Au₃WTa₂ (space group #123) by r2SCAN => B_0 207 GPa
Cs8Ga27Sb19 (space group R3), (21-31) surface by r2SCAN+rVV10 (remark: may be polar) => surface energy per unit area 0.6 J/m2
SiClF₃ (space group #160), (112̄0) face by r2SCAN+rVV10 => surface energy per unit area 0.1 J/m2
SnZnN₂ (space group #26) by HSE06 (remark: with spin-orbit coupling) => decomposition energy (negative if stable) 32 meV atom⁻¹
BeCl2 (space group P42/nmc), temperature: 300 by r2SCAN+rVV10 => κ_lat along the highest-conductivity axis (T = 300 K, r2SCAN+rVV10) 26.8 W/m-K, κ_L (avg., isotopically pure, 300 K, r2SCAN-BTE) 19.48 W/m-K, Γ_4ph/Γ_total of heat-carrying phonons at 300 K (r2SCAN, BTE) 10.0 %, r2SCAN BTE mean free path Λ_50 at 50% thermal conductivity accumulation at 300 K 25.6 nm, lattice thermal conductivity along the a axis at 300 K from the Boltzmann transport equation with r2SCAN 26.83 W/m-K, κ_ph(300 K) parallel to b from the Peierls–Boltzmann equation at the r²SCAN level 26.83 W/m-K
CuAgO₂ (space group #88), temperature: 300 by Boltzmann equation in PET-MAD, on a structure that the potential relaxed and DFT didn't => off-diagonal share of the lattice thermal conductivity at 300 K in an MLIP-based BTE calculation 8.12 %, τ_4ph⁻¹/τ_tot⁻¹ for heat-carrying phonons at T = 300 K (machine-learned potential, Boltzmann equation) 10.2 %, phonon mean free path at 50% cumulative lattice thermal conductivity at 300 K (BTE, machine-learning potential) 6.8 nm
InHg₂LiTe₄ (space group #82), temperature: 600, bands: hse06, carriers: holes, doping: 19 by perturbation theory (r2SCAN) => high-frequency dielectric constant used as input to AMSET 9.1
TeO₂ (space group #154) by r2SCAN => shear modulus of elasticity 29 GPa, tensile modulus 70 GPa; vs expt.: TeO2 (P41212): Young's modulus 45 GPa; TeO2 (paratellurite, P41212): shear modulus 19 GPa (298 K, isotropic average)
Ba2RhCd (space group P21/m), (20-1) surface by r2SCAN => work function φ 2.4 eV
NbTi₂ (space group #191), (303̄1) face by r2SCAN => surface energy per unit area 2.2 J/m2
Ta₂YO₅N (space group #7), (011) face by r2SCAN => surface energy per unit area 1.5 J/m2
Sc₃Lu₂O₇ (space group #12) by r2SCAN => E_f -3.7 eV per atom
RuSb2O6 (space group P42/mnm), (101) surface by r2SCAN => surface energy per unit area 0.5 J/m2
W₂Ta₃ (space group #139) by r2SCAN+rVV10 => net magnetization 0.0 μB per atom
Mo₂ScB₄P (space group #187) by r2SCAN => shear modulus of elasticity 187 GPa, tensile modulus 447 GPa
NOF (space group #62), (010) face by r2SCAN+rVV10 => surface energy per unit area 0.1 J/m2
Th₂SrB₂O₈ (space group #166) by r2SCAN+rVV10 => ρ 8.18 g/cc, decomposition energy (negative if stable) 179 meV atom⁻¹, cohesive energy 7.19 eV per atom
Be₂CuAg₃Si₂Se₈ (space group #81) by r2SCAN => average volume per atom 22 Å³ per atom
CuNi₂Ba₂ (space group #186) by r2SCAN => average volume per atom 28 Å³ per atom
Si₂ON₂ (space group #60), (110) face by r2SCAN => surface energy per unit area 2.0 J/m2
W₂Na₂O₅N (space group #123) by r2SCAN => lowest plasma energy ħω_p over all polarisations 4.36 eV, ratio of the two largest principal plasma energies (smaller/larger) 0.97, solar absorptance α_s (flat surface) 48 %, visible light transmission (VLT) at 10 nm film thickness 96 %, −ε′/ε″ (633 nm) 0.00, reflectivity at 633 nm 11 %
LiO2 (space group Cccm) by r2SCAN => largest atom-resolved magnetic moment 0.30 Bohr magnetons, magnetic polarization J 0.00 T
Pd₃NiO₆ (space group #26) by r2SCAN+U, with independent particles => imaginary part of the film's refractive index at 365 nm 1.90, index of refraction of the film at 365 nm 2.46
ZnIr₅NiLi₃ (space group #8), (201̄) face, spin polarization neglected by r2SCAN => surface energy per unit area 1.8 J/m2